triclinic O12S3V in P-1, No. 2, (010) surface, O termination above 4 O / r2SCAN+rVV10 / tensile surface stress averaged over directions: 0.4 N/m
hexagonal intermetallic ErPdZn in P-62m, No. 189, (10-10) surface, Er termination above Pd / r2SCAN meta-GGA / tensile surface stress averaged over directions: 0.9 N/m
D022 titanium trialuminide, (112) surface, TiAl3 termination above TiAl3 / r2SCAN meta-GGA / tensile surface stress averaged over directions: 1.5 N/m
TiP-type zirconium monophosphide, (10-10) surface, P (out of Zr2P) termination above 2 Zr (out of Zr2P) and 2 P / r2SCAN meta-GGA / tensile surface stress averaged over directions: 0.7 N/m